* Zr3O3N2 in #15, (22-1) facet: DFT-r2SCAN surface formation energy 1.10 J/m²
* NaAgGa2O4 in #164, (01-11) facet: DFT-r2SCAN surface formation energy 0.93 J/m²
* W2TeSe2S in #156, (0001) facet: r2SCAN+rVV10 surface formation energy 0.21 J/m²
* NaLiSn2N2 in #26, (111) facet: r2SCAN+rVV10 (remark: may be polar) surface formation energy 0.87 J/m²
* B2 YRh in Pm-3m, (111) surface: DFT-r2SCAN surface formation energy 1.52 J/m²
* SrCu9Al4 in #161, (12-32) facet: DFT-r2SCAN surface formation energy 1.44 J/m²
* K2Hf4Ta2N9 in C2/m, (001) surface: r2SCAN+rVV10 surface formation energy 0.48 J/m²
* orthorhombic InS, (100) facet: r2SCAN+rVV10 surface formation energy 0.65 J/m²
* TiMnSi2 in #55, (021) facet: DFT-r2SCAN surface formation energy 1.95 J/m²
* Ba32Ti7SiN32 in #1, (101) facet: DFT-r2SCAN surface formation energy 0.70 J/m²
* ZrMoO5 in #15, (010) facet: DFT-r2SCAN surface formation energy 0.53 J/m²
* pyrite-type CdS2, (100) facet: r2SCAN+rVV10 surface formation energy 0.49 J/m²
* ReAu11Bi6Sb12Te6 in #147, (10-10) facet: DFT-r2SCAN surface formation energy 0.49 J/m²
* Be2GeTe4 in #112, (001) facet: r2SCAN+rVV10 surface formation energy 0.55 J/m²
* PtGaSi in #166, (0001) facet: DFT-r2SCAN surface formation energy 1.05 J/m²
* BaZn2Al2N4 in #83, (110) facet: DFT-r2SCAN surface formation energy 1.02 J/m²
* eta-carbide-type Ti4Ir2O, (100) facet: DFT-r2SCAN surface formation energy 2.36 J/m²
* InGaTe2 in #160, (31-42) facet: r2SCAN+rVV10 (remark: may be polar) surface formation energy 0.30 J/m²
* BiPtO in #129, (111) facet: r2SCAN+rVV10 (remark: perhaps lowered by a distortion) surface formation energy 0.59 J/m²
* Ta3Ga2Si4 in #70, (031) facet: DFT-r2SCAN surface formation energy 2.08 J/m²
* La15AgO24 in #87, (111) facet: DFT-r2SCAN surface formation energy 0.81 J/m²
* ZrWMo in #74, (112) facet: DFT-r2SCAN surface formation energy 2.99 J/m²
* Cs2CuSbO4 in P21/m, (10-1) surface: DFT-r2SCAN surface formation energy 0.19 J/m²
* CaLa2PdO6 in P21/c, (112) surface: DFT-r2SCAN surface formation energy 1.23 J/m²